First-principles data

InAl3As3P (Amm2, orthorhombic) by PBE0 => computed band gap 2.51 eV
InAl3Se2Te4 (Imm2, orthorhombic), at the lattice parameters of InSb3Se2Te4 by r2SCAN => computed band gap 0.00 eV
FePd6Mn (P4/mmm) by PBEsol+DMFT => computed band gap 0.00 eV
Pb5ZnSe6 (C2/m, monoclinic) by GW (G₀W₀@HSE06) => computed band gap 1.04 eV
magnesium orthotitanate (Imma, orthorhombic), -2.4% (010) biaxial strain by r2SCAN0 => computed band gap 6.16 eV
L12 Fe3Pt (Pm-3m, cubic), uniaxial strain ε = +1.5% along [110] by PBEsol => computed band gap 0.00 eV
UPb2 (Cmmm, orthorhombic) by HSE06 => computed band gap 0.00 eV
Cs3RhF6 (C2/m, monoclinic), uniaxial strain ε = +1% along [010] by HSE06 => computed band gap 4.67 eV
Mg2HfGeO6 (R3), +3.6% uniaxial strain along [0001], other dimensions held by WC => computed band gap 3.75 eV
Pb4MnSe2Te3 (I4mm), -1.2% biaxial strain in the (001) plane by HSE06 (remark: not the ground state) => computed band gap 0.74 eV
ZrNbF6 (Fm-3m, cubic) by SCAN (remark: doubtful: a missing or small moment may come from starting with too little spin, or none) => computed band gap 0.00 eV
PdGeS2Te (C2/m, monoclinic) by revM11 => computed band gap 6.14 eV